{"compound": "Mg2 Pd9 Ti1", "space_group": "P4/mmm", "system": "W replacing Ti (W_Ti), 1 in every 4 substituted", "method": "DFT (r2SCAN)", "remark": "doubtful", "ΔE_sub [eV]": 2.08}
{"compound": "Co3 Fe2 Ni2", "space_group": "C2/m", "system": "(100)-oriented surface, 3.8 Å thick layer", "method": "MACE-MPA-0 (machine-learned potential)", "surface energy γ [J/m²]": 2.44}
{"compound": "B1 N1 U1", "space_group": "Cmcm", "system": "(100)-oriented surface, 7.1 Å thick layer", "method": "PBEsol+SOC", "remark": "doubtful: it includes the strain energy of another functional's geometry", "surface energy γ [J/m²]": 2.77}
{"compound": "Mo1 Ru2", "system": "(0001) surface slab, t ≈ 13 Å, outermost Ru atoms replaced with Fe", "method": "HSE12s", "theoretical electronic band gap [eV]": 0.00}